Computed values

Calculations on a neutral Ca vacancy in Ca6InO8 [Fm-3m] (30-atom cell) with r²SCAN yield an average DOS within approximately ±0.4 eV of the Fermi level of 0.870 states/eV per atom. Calculations on Mg2Au3Bi [P4/mmm, No. 123] with r²SCAN yield an average DOS within approximately ±0.4 eV of the Fermi level of 0.361 states/eV per atom. Calculations on Zr substituting for Ti (next to 8 Fe) in Ti4Fe3Ni [Pmmm] (1 in 16) with r²SCAN yield an average DOS within approximately ±0.4 eV of the Fermi level of 0.732 states/eV per atom. With GGA-PBEsol, we obtain for a neutral Pt-on-Au antisite in Pt4PdAu [P4/mmm] (24-atom cell) an average DOS within approximately ±0.4 eV of the Fermi level of 1.380 states/eV per atom. With HSE03, we obtain for the point defect Zr_V (site 1 of 3) in NbVNi [Amm2, No. 38] (sublattice concentration 1/12) an average DOS within approximately ±0.4 eV of the Fermi level of 0.845 states/eV per atom. With optB88-vdW, we obtain for Pd3Cu3Ga2 [Pmmm, No. 47] an average DOS within approximately ±0.4 eV of the Fermi level of 0.307 states/eV per atom. Calculations on a neutral Ge-on-Hf antisite in Hf2GeSb [P63/mmc] (32-atom cell) with r²SCAN+SOC yield an average DOS within approximately ±0.4 eV of the Fermi level of 0.419 states/eV per atom. With GGA-PBEsol, we obtain for a neutral N vacancy (next to 2 Ti and 4 Zr) in ZrTi2N3 [I4/mmm] (30-atom cell) an average DOS within approximately ±0.4 eV of the Fermi level of 0.414 states/eV per atom. Calculations on Sc2ZrO [Cmmm, No. 65] with LDA yield an average DOS within approximately ±0.4 eV of the Fermi level of 0.940 states/eV per atom. Calculations on MgSc6Ir5 [Immm, No. 71] with r²SCAN+SOC yield an average DOS within approximately ±0.4 eV of the Fermi level of 0.325 states/eV per atom. With GGA-PBEsol, we obtain for Ni6Zn2Ge [P-62m] an average DOS within approximately ±0.4 eV of the Fermi level of 0.895 states/eV per atom. With HSE, we obtain for the point defect Y_Al^0 in Y2PtAl [P4/mmm, No. 123] (32-atom supercell) an average DOS within approximately ±0.4 eV of the Fermi level of 0.457 states/eV per atom. Calculations on the point defect In_Al^0 in In2AlBSb4 [P1, No. 1] (32-atom supercell) with GGA-PBEsol yield an average DOS within approximately ±0.4 eV of the Fermi level of 0.108 states/eV per atom. Calculations on the point defect W_Hf in 1T-HfTe2 (sublattice concentration 1/9) with LDA yield an average DOS within approximately ±0.4 eV of the Fermi level of 0.405 states/eV per atom. With MGGAC, we obtain for the point defect C_i^0 in Zr5N5O2 [C2/m, No. 12] (36-atom supercell) an average DOS within approximately ±0.4 eV of the Fermi level of 0.087 states/eV per atom. With GGA-PBEsol, we obtain for the point defect Si_Ga (site 1 of 3) in Sr2Cu3Ga4Ge [P-4m2, No. 115] (25% Si doping) an average DOS within approximately ±0.4 eV of the Fermi level of 0.329 states/eV per atom. With r²SCAN+SOC, we obtain for Al substituting for Nb in NbIr [P4/mmm] (25% Al) an average DOS within approximately ±0.4 eV of the Fermi level of 0.654 states/eV per atom. Calculations on Sc3Hf2N4 [C2/m, No. 12] with optPBE-vdW yield an average DOS within approximately ±0.4 eV of the Fermi level of 0.318 states/eV per atom. With GGA-PBEsol, we obtain for the point defect Ni_Rh in NbRhAs2 [Pnma, No. 62] (sublattice concentration 1/8) an average DOS within approximately ±0.4 eV of the Fermi level of 0.438 states/eV per atom. With r²SCAN+D3(BJ)-ATM, we obtain for the point defect Se_Te (site 3 of 3) in Mo2V2S5Te3 [Cm, No. 8] (sublattice concentration 1/6) an average DOS within approximately ±0.4 eV of the Fermi level of 0.514 states/eV per atom. Calculations on the point defect Ca_Mg (next to 12 Cu, 1 In and 3 Mg) in Mg3Cu8In [P3m1, No. 156] (sublattice concentration 1/9) with r²SCAN yield an average DOS within approximately ±0.4 eV of the Fermi level of 0.357 states/eV per atom. With optB88-vdW, we obtain for the point defect N_i^0 in LaRuPd2Al4 [R-3m, No. 166] (32-atom supercell) an average DOS within approximately ±0.4 eV of the Fermi level of 0.371 states/eV per atom. Calculations on Te substituting for Bi in Cu2BiO4 [C2/c] (1 in 4) with GGA-PBEsol (remark: doubtful: it relaxed to a cell whose proportions differ from the given one's by over 8%) yield an average DOS within approximately ±0.4 eV of the Fermi level of 0.455 states/eV per atom, a near-EF spin polarization of 9.57 %, a total spin moment ms of the cell of 2.258 Bohr magnetons and a maximum site-projected spin moment of 0.270 Bohr magnetons. Calculations on Ta2V3Co [R-3m] with HISS yield an average DOS within approximately ±0.4 eV of the Fermi level of 0.739 states/eV per atom.